LuSI (space group R-3m); HSE06 hybrid DFT; calculated smallest direct band-gap energy Eg,dir: 3.95 eV
LiMgPt (space group F-43m); r2SCAN meta-GGA; calculated band gap: 0.00 eV
BCT-ZnO, carriers: electrons; a model fitted to full electron-phonon transport (PBEsol, on bands fitted to HSE06's); n-type PF_max (averaged over directions, model fitted to full electron-phonon matrix elements): 5.8 μW/(cm K²)
CoSb3 (space group Im-3); r2SCAN meta-GGA; E_form: -0.14 eV atom⁻¹ [expt.: formation enthalpy = -67 kJ/mol (skutterudite)]